Computed values

Formula  Space group  System  Method  Remark  Result
ordered Hf0.5Zr0.5O2  No. 4  substitutional Rh on the Hf site (Rh_Hf), ordered alloy  DD-RSH-CAM  less sure for a partly filled d or f shell  charge-state transition level (−/2−) referenced to the VBM 4.10 eV; charge-state transition level (−/2−) under the CBM 2.62 eV; charge-state transition level (2−/3−) referenced to the VBM 5.00 eV; charge-state transition level (2−/3−) under the CBM 1.73 eV
Si-I  -  Te–Bi complex (Te_Si–Bi_Si), net spin moment: 1 μB for charge +2, 0 μB for charge +1  HISS  one charge is never the lowest (negative U); it has rearranged away from the named sites; the pair isn't bound at some charges; this method missed its lab check  charge-state transition level (2+/+) referenced to the VBM 0.28 eV; charge-state transition level (2+/+) under the CBM 1.14 eV
bromellite (BeO)  -  Li–Li complex (Li_Be–Li_Be), minimum-energy configuration at every charge state  HSEsol  its two charges lie on unlike sites or axes; not checked against measurements  charge-state transition level (0/−) referenced to the VBM 1.04 eV; pressure coefficient of ε(0/-1) − E_V -9 meV/GPa; pressure coefficient of E_C − ε(0/-1) 59 meV/GPa
Al7BN8  Cm  Au on B's site, an ordered alloy  G0W0 from r2SCAN + r2SCAN relaxation energies  spin-orbit coupling matters here, and is left out; less sure for a partly filled d or f shell; a lower state may be missing; the host's gap may be too narrow; a doubtful quasiparticle; not converged with the cell's size; not checked against measurements  charge-state transition level (+/0) referenced to the VBM 1.11 eV
cubic diamond (C)  -  vacancy–vacancy complex (V_C–V_C), net spin moment: 2 μB for charge 0, 1 μB for charge -1  HSE  the spin is unsure; may be a broken-symmetry spin state  charge-state transition level (0/−) referenced to the VBM 2.33 eV; charge-state transition level (0/−) under the CBM 2.97 eV
rhombohedral LaAlO3  -  Mg–F complex (Mg_Al–F_O), minimum-energy configuration at every charge state  HSE  not checked against measurements  charge-state transition level (2+/+) referenced to the VBM 0.09 eV
β-Si3N4  -  Ti–Si complex (Ti_Si–Si_N), minimum-energy configuration at every charge state  DD-r2SCAN  the spin is unsure; its two charges lie on unlike sites or axes; not checked against measurements  charge-state transition level (2+/+) referenced to the VBM 2.82 eV; pressure coefficient of ε(+2/+1) − E_V 91 meV/GPa; pressure coefficient of E_C − ε(+2/+1) -77 meV/GPa
Ga3AlP4  P-43m  Si on Al's site, an ordered alloy  DD-RSH-CAM + a hydrogenic model with r2SCAN's band mass  this method missed its lab check  charge-state transition level (+/0) referenced to the VBM 2.33 eV; charge-state transition level (+/0) under the CBM 0.04 eV
β-Ga2O3  C2/m  F on O's site next to a vacancy of Ga, on the Ga site with 4 O neighbours at a mean 1.84 Å and the O site with 3 Ga neighbours at a mean 1.91 Å, net spin 3 μB at charge +1 and 2 μB at charge 0, in a metastable form at charge +1  HSE  -  charge-state transition level (+/0) referenced to the VBM 0.56 eV; charge-state transition level (+/0) under the CBM 3.64 eV
normal spinel MgAl2O4  -  Co interstitial (Co_i)  r2SCAN with HSE06 band edges  a lower state may be missing; less sure for a partly filled d or f shell; an unsure finite-size correction; the carriers may be the host's own; a charge may not be stable; the host's gap may be too narrow  charge-state transition level (4+/3+) referenced to the VBM 0.34 eV; charge-state transition level (4+/3+) under the CBM 6.85 eV
ZnInGaO4  R3m  P on O's site, on the 3a site with 3 Ga neighbours at a mean 1.91 Å  HSE  an unsure finite-size correction; the host's gap may be too narrow; not checked against measurements  charge-state transition level (7+/5+) referenced to the VBM 1.04 eV; charge-state transition level (7+/5+) under the CBM 2.01 eV
C-type Sc2O3  -  substitutional Re on the Sc site (Re_Sc), 8a site, CN = 6 (O), d_avg = 2.12 Å  HSE  spin-orbit coupling matters here, and is left out; less sure for a partly filled d or f shell; a charge may not be stable; the host's gap may be too narrow  charge-state transition level (0/−) referenced to the VBM 5.25 eV; charge-state transition level (0/−) under the CBM 0.46 eV; charge-state transition level (−/2−) referenced to the VBM 5.42 eV; charge-state transition level (−/2−) under the CBM 0.30 eV